First-principles data

According to harmonic transition-state theory on r2SCAN+rVV10//rev-vdW-DF2, the reaction SiH2Cl2* → SiH2Cl* + Cl* on Si-terminated NbSi2(10-12) precovered with 7.8 CH3 per nm² (1.53 nm² cell) (remark: the same calculation in rev-vdW-DF2 missed its lab check on clean surfaces' barriers; the surface itself rearranges; the layer rearranges into a higher form than its reference, and a lower one may exist; may include a further rebuilding of the surface; any barrier to entering the layer is left out) has a log10 of the reactive uptake coefficient at 300 °C, excluding site blocking by the layer of -11.2.